Formula; Space group; Case; Method; Remark; Result
indium gallium zinc oxide (InGaZnO₄); P2/m; Hf–vacancy defect pair (Hf_In–Va_In), chemically ordered cations, lowest-energy relaxed structure in each charge state; DFT-HSE06; not checked against measurements; "(1-/2-) charge transition level above the VBM 1.27 eV; shift per unit pressure of the (-1/-2) defect level measured from the valence band edge, ET − EV -6 meV/GPa; pressure coefficient of the energy separation from the (-1/-2) level up to the CBM 30 meV/GPa"
homogeneous gas reaction MoO₂F₂ + HCHO → Mo(HCOO)(OH)F₂ (addition route); -; -; ωB97M-V//ωB97X-D3(BJ); not checked against measurements; singlet TS enthalpy at 298 K with respect to the isolated reactants (step 1 of 2) 42.0 kJ mol⁻¹
gas-phase dissociative ionization e⁻ + MeNHNH2 → N2H3 + CH3⁺ + 2 e⁻; -; parent molecule: methylhydrazine; r2SCAN-D4//ωB97X-D3(BJ); -; thermochemical threshold Eth(0 K) 12.54 eV
clean (0001) surface of cobalt; -; "N atom (in C6H18N3Si; bonded to 2 C and Si) of reacted SiH(NMe2)3 (split into C6H18N3Si (on Co) and H (on Co)), areal coverage of 1.19 per square nanometer"; r2SCAN on r2SCAN+rVV10 geometries; other products may be lower; ground-state Bader charge of N -1.53 e
(101) face of alpha-cristobalite SiO₂ carrying 4.9 hydroxyls per square nanometre as single silanols; -; "N atom (in C6H15HfN2; bonded to 2 C and Hf) of the adsorbed product of the step O-Hf(NEtMe)3* → O-Hf(NEtMe)(NMeCHMe)* + HNEtMe (earlier: Hf(NEtMe)4 binds at O-H and loses NEtMe as HNEtMe), areal coverage of 0.61 per square nanometer"; r2SCAN ΔSCF on r2SCAN+rVV10 geometries; "its lab check passed, but had no case like this; the product may have lower forms"; EB(N 1s) (adsorbate-free surface E_vac = 0, calibrated to one experimental line) 402.51 eV
non-crystalline Al₂O₃ with 7.2 surface OH groups per square nanometer; -; "reaction HexSH → C6H13S* + H* (by S-H scission; HexSH = hexanethiol), 1.11 nm² of surface per supercell"; ωB97M-V//r2SCAN+rVV10; "not checked against measurements; one patch of a glass that a learned potential made; the slab has a lower form"; reaction energy from the separated reactants to the adsorbed products -0.84 eV
a-SiCN:H with 39 at.% H (modeled as Si₃₆N₂₂C₂₈H₅₄); -; reaction Si-H + H2 → Si-H + H2 of one molecule with one Si-H bond, scissile bond 1.48 Å, one site picked for a low-lying TS, Si reaction center bound to 1 H and 3 C, departing H bound to 1 Si; transition-state theory on r2SCAN+rVV10; "not checked against measurements; the glass is a bond-switching model; other bonds change too; may be several orders of magnitude too high; the highest of 2 saddles; rough, as the saddle's unstable mode wasn't resolved; no tunnelling or back reaction"; "base-10 logarithm of the unimolecular rate constant in s⁻¹ for reaction of the pre-reactive complex at 25 °C -15.5; log10(r/s⁻¹) for the per-bond rate r at 25 °C and an equilibrium gas pressure of 1 bar -24.8"
La4C2Br5; Immm; r2SCAN structure, axes a < b < c; r2SCAN + Boltzmann transport with a constant mean free path; "this method missed its lab check; without dispersion, so weakly bound layers or chains may lie too far apart; a component's sign depends on the scattering that is assumed; may not be converged; so anisotropic that a polycrystal's value can lie far from the mean; numerically unsure, as it hardly conducts in one direction"; "normal Hall coefficient at 295 K (low field along a, negative for n-type conduction) 6.03 ×10⁻¹⁰ m³/C; ordinary low-field Hall coefficient RH for B ∥ b at 295 K (negative for electrons) -24.9 ×10⁻¹⁰ m³/C; weak-field ordinary Hall constant at 295 K for a c-axis field (positive if hole-like) -14.9 ×10⁻¹⁰ m³/C; direction-averaged initial slope dρ_H/dB of the ordinary Hall resistivity at 295 K (negative if electron-like) -11.3 ×10⁻¹⁰ m³/C"
monoclinic As2Se3; P21/c; interstitial Zn, with the pure elements as reservoirs; rev-vdW-DF2 with HSE06 band edges; "a lower state may be missing; not checked against measurements"; "formation energy for EF in the middle of the band gap 0.13 eV; thermodynamically stable charge state at EF = E_VBM + Eg/2 2 e"
process SiCl₂(OH₂)(g) + e⁻ → SiCl(OH₂)(g) + Cl⁺(g) + 2e⁻; -; -; PBE0-D3(BJ)//ωB97X-D3(BJ); not checked against measurements; thermochemical threshold Eth(0 K) 17.38 eV
β-trisilicon tetranitride; P6₃/m; Se replacing N (Se_N), site: N 2c (3-fold axis), charge state: +1, 1E20 defects/cc, w/o free-carrier scattering; HSE06 (partly with r2SCAN force constants) + T-matrix and Boltzmann transport; "the same calculation in r2SCAN missed its lab check on dopants that give free carriers; the defect's scattering is probably a little low; this method makes the pure crystal's conductivity far too high"; "average phonon-defect scattering rate at 2 THz due to force-constant changes only 0.22 ns⁻¹; average phonon-defect scattering rate at 3 THz due to force-constant changes only 2.5 ns⁻¹; average phonon-defect scattering rate at 4 THz due to force-constant changes only 5.1 ns⁻¹; average phonon-defect scattering rate at 6 THz due to force-constant changes only 130 ns⁻¹; average phonon-defect scattering rate at 8 THz due to force-constant changes only 120 ns⁻¹; average phonon-defect scattering rate at 12 THz due to force-constant changes only 92 ns⁻¹"
Sn-segregated Cu(111)/wz-AlN(0001) coincidence interface, Al-terminated; -; one impurity atom per 0.72 nm², near-coincidence match of 13:9 surface cells, in-plane rotation 13.9°, misfit accommodated by straining AlN -2.2% and -2.2%; DFT-PBEsol; "the same calculation in r2SCAN missed its lab check; an idealized interface, with no sites tried inside the AlN; the conductor would break within itself first; includes a transfer of charge that parted faces wouldn't have"; change in Griffith work of interfacial separation per solute atom (Rice-Wang, negative if embrittling), solute on the AlN fracture surface -1.22 eV
Ir₄Si₅; P2₁/m; r2SCAN-optimized geometry with lattice parameters b < a < c; HSE06 + Boltzmann transport with a constant mean free path; "the same calculation in r2SCAN missed its lab check; so anisotropic that a polycrystal's value can lie far from the mean"; "apparent carrier concentration from the magnitude of the mean Hall coefficient at 295 K 1.10 ×10²² cm⁻³; 295 K Hall mobility per nm of MFP 1.92 cm² V⁻¹ s⁻¹"
the reaction cyclo[CH2CH2CH2CH2CH2]* → cyclo[CH2CH2CH2CH2CH]* + H* on Al-terminated γ-TiAl(110); -; -; harmonic transition-state theory on RPBE//rev-vdW-DF2; -; "log10 of the reverse rate coefficient in s⁻¹ per surface site at 300 °C, for unit coverages of the reacting species 2.5; log10 of the reactive sticking probability at 300 °C -19.2"
cubic diamond (carbon); -; Cd on a lattice site (Cd_C), lowest-energy configuration for each charge state; DD-r2SCAN; -; triply degenerate eigenvalue of the elastic dipole tensor (q = +1, EF = Ev, > 0 for dilatation of the crystal) 43.5 eV
gallium monophosphide (GaP); F-43m; Ga-site In at the (111) ISF, charge state 0; r2SCAN (VASP); -; relaxation volume far from the fault 9.4 Å³
clean InN(0001) 2x2, In adatom model; -; "reaction SiH4(g) → SiH3* + H* (dissociative adsorption; SiH3 goes to the In adatom and H to the In rest atom) at an adatom and the nearest rest atom (bare In and bare In), slab model with a 1.30 nm² lateral cell"; HSE06-D3(BJ)//r2SCAN+rVV10; not checked against measurements; binding energy before reaction (negative if bound) -0.55 eV
amorphous 2:2:1 indium-gallium-zinc oxide; -; "In atom (bonded to 6 O; 2.95 Å from the defect) at interstitial H (charge -1; as a hydroxyl; nearest metals Zn at 2.5 Å, In at 2.7 Å, Zn at 2.7 Å, In at 3.0 Å and Ga at 3.1 Å)"; HSE06 on r2SCAN geometries; "such values missed their lab check, which had only other elements; a learned potential made the glass; metals trap two of the electrons, and in HSE06 such forms are almost never as stable as charge +1"; QCC C_Q for In-115 -241 MHz
ionization of [Zr(O₂)(OH)₂(H₂O)₂] in water to its conjugate base [Zr(O₂)(OH)₃(H₂O)]⁻ and H⁺; -; ligand, in any protonation state: peroxide; ωB97M-V/SMD//B3LYP-D4 with no outer waters and a literature proton hydration energy; "this method missed its lab check; the method's mean absolute error on like measurements is 4.1 log units"; "−log₁₀ Ka (T = 25 °C) 5.8; standard reaction free energy ΔG° at 25 °C 33.4 kJ mol⁻¹"
amorphous 4:1:1 indium-gallium-zinc oxide; -; "In atom (bonded to 5 O; 3.53 Å from the defect) at interstitial H (charge -1; as a hydroxyl; nearest metals In at 2.6 Å, In at 2.6 Å, Zn at 2.7 Å, In at 2.8 Å and In at 2.8 Å)"; DFT-r2SCAN; "not checked against measurements; a learned potential made the glass; metals trap two of the electrons, and in HSE06 such forms are almost never as stable as charge +1; without the cell's charged background, about 0.2 eV higher per unit of positive charge; with the core hole its sign may differ"; "initial-state indium 1s core-electron binding energy minus its mean value in the film without defects -0.18 eV; initial-state In 1s core-level binding energy shift relative to the same atom in the defect-free structure 0.03 eV"
hydrogenated amorphous carbon (a-C:H) with 36% H (modelled as C96H54); -; one triplet O2 molecule, at one cell's lowest site, centred 2.58 Å from the nearest atom of the undisturbed glass, closest contact O to H 2.51 Å; r2SCAN on r2SCAN+rVV10 geometries; "not checked against measurements; the glass is a bond-switching model; the search can miss sites where the gas takes an electron or reacts"; energy of solution from the gas phase (negative if energetically favourable) -0.13 eV
Al₀.₇₅Sc₀.₂₅N (wurtzite), Ca content 2.08% and Si content 2.08% of cation sites; -; fully relaxed, single Al₃₄Sc₁₂SiCaN₄₈ SQS; DFT-PBEsol; -; open-circuit LA velocity along c, vL^D 9.02 km/s
amorphous In-Ga-Zn oxide (In:Ga:Zn = 3:2:1); -; "O atom (neighbours In at 2.06 Å (which has 6 O), In at 2.07 Å (4 O), In at 2.21 Å (6 O); 3.05 Å from the defect) at an O vacancy holding one H (charge 0; as H on metal; the missing O was bonded to 2 In, 1 Ga and 1 Zn; nearest metals Ga at 1.9 Å, In at 2.4 Å, Zn at 2.5 Å, In at 2.6 Å and In at 3.6 Å)"; LAK on r2SCAN geometries; "a learned potential made the glass; it may ionize in a larger cell; this form is never the stable one in HSE06"; "spin-up minus spin-down s-electron count in the atomic PAW sphere 0.005 electrons; p-orbital spin population in the atom's PAW sphere 0.078 electrons"
polar orthorhombic (Pca21) HfO2 with In on 6.25% of the cation sites and compensating vacancies on 1.56% of the O sites; -; (001) film at -2% biaxial strain, one quasi-random Hf30In2O63 cell, single domain, axis 1 the long one and 3 along the polarization as counted from fluorite; DFT (LDA); not checked against measurements; "stiffness matrix element C11 466 GPa; stiffness matrix element C22 414 GPa; stiffness matrix element C33 438 GPa; stiffness matrix element C23 162 GPa; stiffness matrix element C13 159 GPa; stiffness matrix element C12 213 GPa"
the aqueous equilibrium [TiO(OH)4]²⁻ + C2H2O4 ⇌ [TiO(C2O4)(OH)2]²⁻ + 2 H2O; -; ligand, in any protonation state: oxalate; ωB97M-V/SMD//B3LYP-D4 with 12 explicit outer waters; not checked against measurements, and ωB97M-V/SMD's mean absolute error on binding constants is 1.8 log units; "common logarithm of the reaction equilibrium constant at 25 °C 17.4; standard reaction free energy ΔG° at 25 °C -99.1 kJ mol⁻¹"
Cu(cyclo[CH2CH2CHCHCH2CHCHCH])(hfac) adsorbed on Cu(111); -; hfac: hexafluoroacetylacetonate; rev-vdW-DF2; some starts fell apart, so it may be short-lived; "shortest bond between an Cu atom of the adsorbate and an Cu atom of the surface 2.43 Å; shortest C–Cu bond length between adsorbate and surface 2.15 Å; maximum C–C bond distance in the adsorbate 1.55 Å; internal Cu-C bond length of the adsorbate 2.15 Å; length of the longest Cu-O bond within the adsorbed species 2.13 Å; internal O-C bond length of the adsorbate 1.26 Å"
P segregant at the O-terminated Mo(110)/SiO₂(0001) coincidence interface (SiO₂ as α-quartz); -; one impurity atom per 1.19 nm², near-coincidence match of 17:6 surface cells, in-plane rotation 4.7°, misfit accommodated by straining SiO₂ -0.9% and -4.3%; DFT-r2SCAN; "not checked against measurements; an idealized interface, with no sites tried inside the SiO2; the partner has distorted; the conductor would break within itself first; the fracture surfaces are metastable; the bare oxygen-rich face may have a lower form"; solute free-surface segregation energy, Mo fracture surface vs bulk Mo substitutional site (negative if favourable) -3.51 eV
cyclo[CH(SiCl₃)CHCHCHCH](ads) → Cp(ads) + SiCl₃(ads) on the mixed Ru/Si-terminated (110) surface of CsCl-structured RuSi; -; -; r2SCAN+rVV10//rev-vdW-DF2; the same calculation in rev-vdW-DF2 missed its lab check; "ETS − EIS, with the adsorbed reactant as initial state 1.98 eV; energy of the activated complex relative to the reactant in the gas phase 0.44 eV"
freestanding (001)-oriented Hf₀.₅Zr₀.₅O₂ thin film 6 cation layers thick, cut from the ferroelectric orthorhombic Pca2_1 phase; -; polar axis: c, ordering: alternate Hf/Zr planes, supercell: 1×2, O²⁻ transferred from negative to positive face: 1 per 53 Å²; r2SCAN+rVV10; "not checked against measurements; it may have no barrier to the lower form; rough, as the bare film leaves this phase; only metastable"; energy change ΔE on adding charges to the faces of the bare film, per pair (negative if exothermic) 1.977 eV
gas-phase dissociation Mg(OEt)2⁻ → Mg(OEt) + OEt⁻; -; -; ωB97M-V//ωB97X-D3(BJ); not checked against measurements; dissociation energy at 0 K 2.76 eV
reaction SiF₃I(a) → SiF₂I(a) + F(a) on RhSi(011) in the MnP structure with Si termination (axes b < a < c); -; -; harmonic transition-state theory on r2SCAN+rVV10//rev-vdW-DF2; "the same calculation in rev-vdW-DF2 missed its lab check on barriers; further bonds break past the saddle"; "decadic logarithm of the forward rate coefficient in s⁻¹ at 200 °C 5.1; decadic logarithm of the forward rate coefficient in s⁻¹ at 300 °C 6.3; decadic logarithm of the forward rate coefficient in s⁻¹ at 400 °C 7.2; log10 of the reverse rate coefficient in s⁻¹ per surface site at 300 °C, for unit coverages of the reacting species -5.3; log10 of the reactive sticking probability at 300 °C -5.7"
wurtzite AlN; P63mc; interstitial Al, in its lowest form at each charge; DFT-r2SCAN; not checked against measurements; "(1+/0) charge transition level above the VBM 4.44 eV; shift per unit pressure of the (+1/0) defect level measured from the valence band edge, ET − EV 10 meV/GPa; pressure coefficient of the energy separation from the (+1/0) level up to the CBM 32 meV/GPa"